Simulation summary

WMoN [I41md], (110) surface, 6.0 Å film | DFT (PBE) (remark: doubtful: it includes the strain energy of another functional's geometry) | surface energy: 2.72 J/m2
GaAlSb2 [P3m1], (11-20) surface, 4.4 Å film | DFT (PBE) | surface energy: 0.39 J/m2
NaLiO4(110) slab [#10], 10.2 Å thick layer | PBE+D3(BJ) (remark: doubtful: it includes the strain energy of another functional's geometry) | surface energy: 0.37 J/m2
Ru2Pt(001) slab [#71], 12.2 Å thick layer | DFT (PBEsol) | surface energy: 3.63 J/m2
calcium metavanadate (CaV2O6) [#12], (110) face, 3.4 Å thick layer | CHGNet 0.3.0 (machine-learned potential) | surface energy: 0.27 J/m2
caesium chloride (CsCl) [#221], (110) face, 14.0 Å thick layer | PBE+D4 | surface energy: 0.23 J/m2
AgGaNBr [R3m], (11-20) surface, 8.3 Å film | DFT (PBEsol) | surface energy: 0.40 J/m2
trimagnesium diphosphide (Mg3P2) [#164], (11-20) face, 10.3 Å thick layer | PET-OMat-S (machine-learned potential) | surface energy: 0.84 J/m2
Ga2Al3P4As(11-20) slab [#160], 3.9 Å thick layer | r²SCAN+rVV10 (remark: doubtful: it includes the strain energy of another functional's geometry) | surface energy: 0.86 J/m2
TaCu [R-3m], (11-20) surface, 8.3 Å film | MACE-MPA-0 (machine-learned potential) | surface energy: 1.83 J/m2
Na3Cl2Br(110) slab [#139], 5.7 Å thick layer | r2SCAN meta-GGA | surface energy: 0.18 J/m2
TaNbCP(11-20) slab [#187], 4.0 Å thick layer | SevenNet-l3i5 (machine-learned potential) (remark: doubtful: the cells may differ in a second way, such as a distortion that only some of them made, so their differences needn't come from the stated change) | surface energy: 1.04 J/m2
YLuN2 [P4/mmm], (110) surface, 4.7 Å film | WC (remark: doubtful: it includes the strain energy of another functional's geometry) | surface energy: 1.13 J/m2
TiTaC(11-20) slab [#160], 7.7 Å thick layer | PET-OMat-S (machine-learned potential) | surface energy: 2.95 J/m2
D022 CrNi3(100) slab, 3.5 Å thick layer | MEAM (force field) (remark: not the ground state) | surface energy: 1.92 J/m2
Fe2Co [Fmmm], (001) surface, 18.1 Å film | MEAM (force field) | surface energy: 2.41 J/m2
In3PAsSb(100) slab [#44], 6.5 Å thick layer | r2SCAN meta-GGA | surface energy: 0.58 J/m2
In4AlN5(110) slab [#12], 6.1 Å thick layer | DFT (PBEsol) | surface energy: 1.84 J/m2
BeTa2(101) slab [#140], 7.5 Å thick layer | DFT (PBEsol) | surface energy: 3.11 J/m2
CoPt [C2/m], (001) surface, 13.3 Å film | MEAM (force field) | surface energy: 2.48 J/m2
CuInPI(11-20) slab [#160], 14.5 Å thick layer | MACE-MPA-0 (machine-learned potential) | surface energy: 0.29 J/m2
diaspore (HAlO2), (010) face, 5.7 Å thick layer | DFT (PBEsol) | surface energy: 1.56 J/m2; vs experiment: HAlO2 (boehmite, Cmcm): mean surface energy = 0.5 J/m² (surface enthalpy)
C14 Be2Cr(10-10) slab, 10.9 Å thick layer | DFT (PBE) (remark: doubtful) | surface energy: 3.37 J/m2
Cu2InAlO4(010) slab [#12], 6.1 Å thick layer | DFT (PBEsol) | surface energy: 0.92 J/m2
Hg2PBr [R3m], (11-20) surface, 8.7 Å film | PET-OMat-S (machine-learned potential) | surface energy: 0.02 J/m2
FeCoB2(100) slab [#31], 6.0 Å thick layer | PET-OMat-S (machine-learned potential) | surface energy: 2.98 J/m2
WMoGe2Si2(100) slab [#12], 12.1 Å thick layer | DFT (PBE) | surface energy: 1.85 J/m2
MnCo [Pm-3m], (110) surface, 9.9 Å film | DFT (PBEsol) | surface energy: 2.79 J/m2
VMoCo2Si2 [Pmn21], (100) surface, 5.3 Å film | MACE-MPA-0 (machine-learned potential) | surface energy: 2.73 J/m2
MgCdZnTe3 [P63mc], (10-10) surface, 11.6 Å film | DFT (PBE) (remark: doubtful: it includes the strain energy of another functional's geometry) | surface energy: 0.19 J/m2
TeO2 [P43212], (001) surface, 9.3 Å film | PBE+D3 (remark: doubtful: it includes the strain energy of another functional's geometry) | surface energy: 0.68 J/m2
CdZnSe2 [R3m], (11-20) surface, 6.2 Å film | r2SCAN meta-GGA | surface energy: 0.38 J/m2